First-principles data

crystal & space group & system & theory & remark & result \\
\hline
SnF4(001) facet & - & reaction Sn(C2H5)2* + 2 F* → Sn vacancy + SnF2(C2H5)2(g) at a top Sn atom (originally bonded to 6 F), 1.65 nm² surface cell & HSE06-D3(BJ)//r2SCAN+rVV10 & not checked against measurements; a state may be metastable & etch product desorption energy 3.25 eV \\
β-Si3N4 (0001) with surface densities of 6.0 nm⁻² for OH and 6.0 nm⁻² for NH & - & Si atom (bonded to 3 Cl and Si, and to O of the surface) of intact adsorbed Si2Cl6, surface concentration Γ = 0.67 nm⁻² & PBEsol ΔSCF on r2SCAN+rVV10 geometries & its lab check passed, but had no case like this; the surface is metastable, as it has a lower form; partly dissociated, with a bond stretched by over 18%; a bond of the surface opens & binding energy E_b of the silicon 2p3/2 level with respect to the vacuum level of the surface without adsorbates (calibrated to one measured line) 108.04 eV; XPS chemical shift of Si 2p3/2 from the substrate component 1.11 eV \\
amorphous In-Ga-Zn-O (In:Ga:Zn = 2:1:3) & - & O atom (neighbours Ga at 1.84 Å (which has 4 O), Zn at 1.90 Å (4 O), Ga at 1.97 Å (5 O)), quenched, defect-free, sample ID 5, 1 eV broadening applied, energy calibrant: measured ZnO peak & LAK with a full core hole on r2SCAN geometries & such values missed their lab check; a learned potential made the glass & oxygen K-edge XAS onset (0.25 Mb cross-section threshold) 532.31 eV; O K-edge XAS centroid (528–548 eV) 538.90 eV; energy of the 1st of 3 peaks in the oxygen K-edge X-ray absorption spectrum 535.2 eV; hν at the 2nd of 3 O K-edge absorption maxima 539.7 eV; energy position of peak 3 of 3 in the O K-edge absorption spectrum 546.1 eV \\
Li/Ta co-doped rocksalt GaN with 8.33% Li and 8.33% Ta on the cation sites & - & 0 GPa, Ga40Li4Ta4N48 quasirandom supercell, single configuration & HSE06 on r2SCAN+rVV10 geometries & not checked against measurements & valence-band maximum relative to that of the wurtzite phase, aligned at the anions -0.39 eV; LUMO level relative to the wurtzite phase's LUMO, aligned at the anions 0.25 eV \\
gaseous InH2(NHtBu) & - & name: (tert-butylamido)dihydridoindium & binary-encounter-Bethe (BEB) theory on Hartree-Fock orbitals with an ωB97M-V threshold & this method missed its lab check & maximum total electron ionization cross section σ_max 17.8 Å² \\
NbB2 & P6/mmm & Zr migration by the vacancy mechanism, on Nb's site, paired with a vacancy of Nb & PBEsol on r2SCAN geometries & not checked against measurements & impurity–vacancy binding energy (positive if attractive) 0.02 eV \\
adsorbed CCHC(CC)CC on Al/Ru-terminated RuAl(110) & - & - & rev-vdW-DF2 & - & q_ads (Bader) -3.03 e; adsorbate-induced work function change, one adsorbate per 1.01 nm² -0.01 eV; wavenumber of the stiffest harmonic adsorbate mode 3051 cm-1 \\
oxygen vacancy (V_O) in the vicinity of the HfSiO4/Si(001) interface & - & 0.9 Å into the amorphous HfSiO4 from interface 1, the upper (001) face of Si against HfSiO4, total charge +1, reaction: among the atoms of Si-H-Si, a step that breaks Si-H and forms Si-Si, O-Hf and O-H & HSE06 & one path at one site in one model; not checked against measurements & reaction energy, ΔE -0.19 eV \\
niobium nitride & Fm-3m & under [210] uniaxial tensile stress & RPBE & in r2SCAN the structure is unstable, or nearly so, even before it's strained & σ_true (tension, ε = 7.3%) 14.1 GPa; σ_true (tension, ε = 7.5%) 13.6 GPa \\
outward B diffusion at the (100) surface of ferromagnetic Ni & - & B areal density 1.8 nm⁻², from the energetically preferred site 2.15–4.3 Å below the surface to that in the top 2.15 Å & RPBE on rescaled rev-vdW-DF2 geometries & not checked against measurements; a whole plane shifted sideways, so it may depend on the slab's size; the saddle leads to a state with a displaced host atom & overall activation energy (no ZPE) 0.89 eV \\
the gas-phase dissociative electron attachment e⁻ + FeCpEt(CO)2 → FeCp(CO)2 + C2H5⁻ & - & - & r2SCAN-D4//ωB97X-D3(BJ) & not checked against measurements & thermochemical threshold at 0 K 2.05 eV \\
HZO & P21 & Li incorporated on the Hf sublattice, alloy with an ordered atomic arrangement & G0W0 from r2SCAN + r2SCAN relaxation energies & a charge may not be stable; the host's gap may be too narrow; the carriers probably lie mostly on the host's atoms; not converged with the cell's size; not checked against measurements & (0/+1) defect level above the top of the valence band 1.20 eV \\
Ta substituting for Si at the coincidence interface of Si-terminated CoSi2(111) with N-terminated WC-type TaN(0001) & - & substituting on the most open Si site, one solute atom per 0.86 nm², matched at 7:12 surface cells, rotated by 10.9°, TaN strained by -2.2% and -2.2% & r²SCAN & not checked against measurements; an idealized interface, with no sites tried inside the TaN; a lower structure may exist; the clean interface may be only metastable & solute binding energy relative to a substitutional site in bulk CoSi2, negative if bound -0.34 eV \\
reaction Al(CH3CH(CH2)CH3)3* → Al(CH3CH(CH2)CH3)2* + CH3CH(CH2)CH3* on Al/Ni-terminated NiAl(110) precovered with 1.2 iPr-dad per nm² & - & 1.64 nm² cell, iPr-dad: 1,4-diisopropyl-1,4-diazabutadiene & r2SCAN+rVV10//rev-vdW-DF2 & the same calculation in rev-vdW-DF2 missed its lab check on clean surfaces' barriers; any barrier to entering the layer is left out & apparent activation energy relative to the gas-phase reactant -0.83 eV \\
gallium nitride & - & N self-interstitial complexed with Sc incorporated on the Ga sublattice, charge 0, spin 1/2, about C1 symmetry, nucleus: Sc with 5 N at 2.01 to 2.16 Å, part of the defect, 2.01 Å from the atom with the most spin & PBEsol on HSE06 geometries & - & net unpaired spin inside the atomic Voronoi polyhedron 0.001 electrons \\
perovskite CaTiO3 with 1 Ti replaced by Zn and 2 Ca by La in a supercell of 8 formula units & - & minimum-energy configuration among those sampled, fully optimized, P1 symmetry, a ≤ b ≤ c in pseudocubic notation & PBEsol on r2SCAN+rVV10 geometries & not checked against measurements & mean Born effective charge Z*_aa of Ca 2.45 e; mean calcium dynamical effective charge along the b axis 2.62 e; ⟨Z*_cc⟩ of Ca 2.48 e; mean Born effective charge Z*_aa of La 4.28 e; mean lanthanum dynamical effective charge along the b axis 3.92 e; ⟨Z*_cc⟩ of La 4.26 e \\